When gaseous NbH5 (name: niobium pentahydride) is calculated with binary-encounter-Bethe (BEB) theory on Hartree-Fock orbitals with an ωB97M-V threshold (remark: not checked against measurements; Hartree-Fock's electronic state may differ from DFT's), the total electron-impact ionization cross section at 12 eV is 0.196 Å², the total electron-impact ionization cross section at 15 eV is 1.48 Å², the total electron-impact ionization cross section at 20 eV is 3.60 Å², the total electron-impact ionization cross section at 30 eV is 5.96 Å², the total electron-impact ionization cross section at 50 eV is 7.32 Å² and the total electron-impact ionization cross section at 70 eV is 7.43 Å².

We ran binary-encounter-Bethe (BEB) theory on Hartree-Fock orbitals with an ωB97M-V threshold on gaseous AlCl2(OMe) (name: dichloro(methoxo)aluminium) (remark: not checked against measurements) and found that its total electron-impact ionization cross section at 12 eV is 0.175 Å², its total electron-impact ionization cross section at 15 eV is 1.36 Å², its total electron-impact ionization cross section at 20 eV is 4.31 Å², its total electron-impact ionization cross section at 30 eV is 8.50 Å², its total electron-impact ionization cross section at 50 eV is 12.0 Å² and its total electron-impact ionization cross section at 70 eV is 12.8 Å².

When gaseous NiHCl (name: chlorohydridonickel) is calculated with binary-encounter-Bethe (BEB) theory on Hartree-Fock orbitals with an ωB97M-V threshold (remark: not checked against measurements; Hartree-Fock's electronic state may differ from DFT's), the total electron-impact ionization cross section at 12 eV is 0.0656 Å², the total electron-impact ionization cross section at 15 eV is 1.06 Å², the total electron-impact ionization cross section at 20 eV is 2.63 Å², the total electron-impact ionization cross section at 30 eV is 4.67 Å², the total electron-impact ionization cross section at 50 eV is 6.29 Å² and the total electron-impact ionization cross section at 70 eV is 6.60 Å².

We ran binary-encounter-Bethe (BEB) theory on Hartree-Fock orbitals with an ωB97M-V threshold on gaseous MoF5 (name: molybdenum pentafluoride) (remark: not checked against measurements; Hartree-Fock's electronic state may differ from DFT's) and found that its total electron-impact ionization cross section at 12 eV is 0.0402 Å², its total electron-impact ionization cross section at 15 eV is 0.130 Å², its total electron-impact ionization cross section at 20 eV is 0.495 Å², its total electron-impact ionization cross section at 30 eV is 2.79 Å², its total electron-impact ionization cross section at 50 eV is 5.58 Å² and its total electron-impact ionization cross section at 70 eV is 6.94 Å².

We ran binary-encounter-Bethe (BEB) theory on Hartree-Fock orbitals with an ωB97M-V threshold on gaseous H3PO3 (name: phosphonic acid) (remark: not checked against measurements) and found that its total electron-impact ionization cross section at 12 eV is 0.0658 Å², its total electron-impact ionization cross section at 15 eV is 0.482 Å², its total electron-impact ionization cross section at 20 eV is 1.68 Å², its total electron-impact ionization cross section at 30 eV is 4.09 Å², its total electron-impact ionization cross section at 50 eV is 6.52 Å² and its total electron-impact ionization cross section at 70 eV is 7.39 Å².

When gaseous GeF2(NH2)2 (name: diaminodifluorogermane) is calculated with binary-encounter-Bethe (BEB) theory on Hartree-Fock orbitals with an ωB97M-V threshold (remark: not checked against measurements), the total electron-impact ionization cross section at 12 eV is 0.0981 Å², the total electron-impact ionization cross section at 15 eV is 0.552 Å², the total electron-impact ionization cross section at 20 eV is 1.84 Å², the total electron-impact ionization cross section at 30 eV is 4.71 Å², the total electron-impact ionization cross section at 50 eV is 7.62 Å² and the total electron-impact ionization cross section at 70 eV is 8.66 Å².

We ran binary-encounter-Bethe (BEB) theory on Hartree-Fock orbitals with an ωB97M-V threshold on gaseous GaMe2(OCH2CF3) (name: dimethyl(2,2,2-trifluoroethoxo)gallium) (remark: not checked against measurements) and found that its total electron-impact ionization cross section at 12 eV is 0.228 Å², its total electron-impact ionization cross section at 15 eV is 0.957 Å², its total electron-impact ionization cross section at 20 eV is 3.63 Å², its total electron-impact ionization cross section at 30 eV is 8.63 Å², its total electron-impact ionization cross section at 50 eV is 13.7 Å² and its total electron-impact ionization cross section at 70 eV is 15.5 Å².

We ran binary-encounter-Bethe (BEB) theory on Hartree-Fock orbitals with an ωB97M-V threshold on gaseous Si(O)MeCl (name: chloro(methyl)oxosilicon) (remark: not checked against measurements) and found that its total electron-impact ionization cross section at 12 eV is 0.118 Å², its total electron-impact ionization cross section at 15 eV is 0.771 Å², its total electron-impact ionization cross section at 20 eV is 2.89 Å², its total electron-impact ionization cross section at 30 eV is 6.14 Å², its total electron-impact ionization cross section at 50 eV is 8.97 Å² and its total electron-impact ionization cross section at 70 eV is 9.67 Å².

When gaseous c-C4H8 (name: cyclobutane) is calculated with binary-encounter-Bethe (BEB) theory on Hartree-Fock orbitals with an ωB97M-V threshold (remark: not checked against measurements), the total electron-impact ionization cross section at 12 eV is 0.229 Å², the total electron-impact ionization cross section at 15 eV is 1.25 Å², the total electron-impact ionization cross section at 20 eV is 3.49 Å², the total electron-impact ionization cross section at 30 eV is 6.96 Å², the total electron-impact ionization cross section at 50 eV is 9.89 Å² and the total electron-impact ionization cross section at 70 eV is 10.5 Å².

When gaseous W(tBu)F5 (name: (tert-butyl)pentafluorotungsten) is calculated with binary-encounter-Bethe (BEB) theory on Hartree-Fock orbitals with an ωB97M-V threshold (remark: not checked against measurements; Hartree-Fock's electronic state may differ from DFT's), the total electron-impact ionization cross section at 12 eV is 0.167 Å², the total electron-impact ionization cross section at 15 eV is 0.623 Å², the total electron-impact ionization cross section at 20 eV is 2.93 Å², the total electron-impact ionization cross section at 30 eV is 8.57 Å², the total electron-impact ionization cross section at 50 eV is 14.4 Å² and the total electron-impact ionization cross section at 70 eV is 16.6 Å².

We ran binary-encounter-Bethe (BEB) theory on Hartree-Fock orbitals with an ωB97M-V threshold on gaseous IrO2F2 (name: difluorodioxoiridium) (remark: not checked against measurements; its ionization threshold is unsure; Hartree-Fock's electronic state may differ from DFT's) and found that its total electron-impact ionization cross section at 12 eV is 0.0259 Å², its total electron-impact ionization cross section at 15 eV is 0.199 Å², its total electron-impact ionization cross section at 20 eV is 1.03 Å², its total electron-impact ionization cross section at 30 eV is 3.55 Å², its total electron-impact ionization cross section at 50 eV is 6.34 Å² and its total electron-impact ionization cross section at 70 eV is 7.52 Å².

When gaseous TaO2H (name: hydridodioxotantalum) is calculated with binary-encounter-Bethe (BEB) theory on Hartree-Fock orbitals with an ωB97M-V threshold (remark: not checked against measurements; Hartree-Fock's electronic state may differ from DFT's), the total electron-impact ionization cross section at 12 eV is 0.101 Å², the total electron-impact ionization cross section at 15 eV is 0.795 Å², the total electron-impact ionization cross section at 20 eV is 2.57 Å², the total electron-impact ionization cross section at 30 eV is 4.90 Å², the total electron-impact ionization cross section at 50 eV is 6.85 Å² and the total electron-impact ionization cross section at 70 eV is 7.47 Å².

When gaseous XeF (name: xenon monofluoride) is calculated with binary-encounter-Bethe (BEB) theory on Hartree-Fock orbitals with an ωB97M-V threshold (remark: not checked against measurements; its ionization threshold is unsure), the total electron-impact ionization cross section at 12 eV is 0.0104 Å², the total electron-impact ionization cross section at 15 eV is 0.784 Å², the total electron-impact ionization cross section at 20 eV is 2.15 Å², the total electron-impact ionization cross section at 30 eV is 3.98 Å², the total electron-impact ionization cross section at 50 eV is 5.42 Å² and the total electron-impact ionization cross section at 70 eV is 5.69 Å².

When gaseous Si(OH)2(OMe)2 (name: dihydroxydimethoxysilane) is calculated with binary-encounter-Bethe (BEB) theory on Hartree-Fock orbitals with an ωB97M-V threshold (remark: not checked against measurements), the total electron-impact ionization cross section at 12 eV is 0.107 Å², the total electron-impact ionization cross section at 15 eV is 0.771 Å², the total electron-impact ionization cross section at 20 eV is 3.15 Å², the total electron-impact ionization cross section at 30 eV is 7.71 Å², the total electron-impact ionization cross section at 50 eV is 12.2 Å² and the total electron-impact ionization cross section at 70 eV is 13.6 Å².

When gaseous SiMe2F2 (name: difluorodimethylsilane) is calculated with binary-encounter-Bethe (BEB) theory on Hartree-Fock orbitals with an ωB97M-V threshold (remark: not checked against measurements), the total electron-impact ionization cross section at 12 eV is 0.0606 Å², the total electron-impact ionization cross section at 15 eV is 0.367 Å², the total electron-impact ionization cross section at 20 eV is 2.04 Å², the total electron-impact ionization cross section at 30 eV is 5.32 Å², the total electron-impact ionization cross section at 50 eV is 8.46 Å² and the total electron-impact ionization cross section at 70 eV is 9.45 Å².

We ran binary-encounter-Bethe (BEB) theory on Hartree-Fock orbitals with an ωB97M-V threshold on gaseous B(tBu)Cl2 (name: (tert-butyl)dichloroborane) (remark: not checked against measurements) and found that its total electron-impact ionization cross section at 12 eV is 0.166 Å², its total electron-impact ionization cross section at 15 eV is 1.52 Å², its total electron-impact ionization cross section at 20 eV is 5.60 Å², its total electron-impact ionization cross section at 30 eV is 11.7 Å², its total electron-impact ionization cross section at 50 eV is 16.8 Å² and its total electron-impact ionization cross section at 70 eV is 17.9 Å².